First-principles data

GdTlSe2 (R-3m) by r²SCAN => V/N 29.7 Å³ per atom